Q: What does HSE06 give for the (103) surface plane of Hg1212 (Ba2CaCu2HgO6) (P4/mmm, #123) (O termination above O and Ba, from the bulk band edges)?
A: The VBM depth below vacuum is 4.85 eV.

Task: estimate the HSE06 result for the (11-20) surface of HgO (P3221) (ending in O over 2 Hg, from the bulk band edges).
Answer: VBM depth below vacuum 7.50 eV

Task: estimate the r2SCAN+U result for the (001) surface of HfVO4 (C2/m) (ending in O over O and HfV, from the bulk band edges).
Answer: VBM depth below vacuum 5.90 eV

Task: estimate the HSE06 result for the (310) surface of skutterudite IrP3 (Im-3) (ending in half a plane of Ir over P, from the bulk band edges).
Answer: VBM depth below vacuum 4.19 eV

Task: estimate the HSE06 result for Cs3W2Cl9(10-11) surface (P6_3/mmc, #194) (Cl termination above Cs, from the bulk band edges).
Answer: VBM depth below vacuum 5.21 eV

Task: estimate the HSE06 result for BiScS3(10-2) surface (P2_1/m, #11) (S termination above ScS, from the bulk band edges).
Answer: VBM depth below vacuum 5.77 eV

Q: What does r2SCAN+rVV10 give for C24H18CuN2O8(101) surface (P-1, #2) (OH (out of OH2) termination above C2OH (out of C3OH), C5O2H3 (out of C5O2NH4) and Cu, from the bulk band edges)?
A: The VBM depth below vacuum is 5.81 eV.

Q: What does r2SCAN give for Ag2MgGaF7 weberite(013) surface (2 F termination above F and Ag3Ga, from the bulk band edges)?
A: The VBM depth below vacuum is 6.59 eV.